DD-r2SCAN + one-dimensional multiphonon theory with HSE06 coupling gives substitutional technetium on the hafnium site in monoclinic hafnium oxide in P21/c, No. 14 (spin-polarized, total moment 2 μB at charge state -1 and 1 μB at charge state -2) (remark: such values missed their lab check badly, and real capture can be far faster) a direct NMP electron capture cross section, 300 K, charge state -1 of 1e-17 cm².